First-principles data

amorphous HfO2 with 6.7 OH per nm², reaction O-H* + Mo(PhEt)2 → O-Mo(PhEt)(PhEt·H)* (Mo(PhEt)2 = bis(ethylbenzene)molybdenum), 1.19 nm² cell / optB88-vdW//r²SCAN+rVV10 (remark: not checked against measurements; one patch of a glass that a learned potential made) / reaction energy from the separated reactants to the adsorbed products: -1.21 eV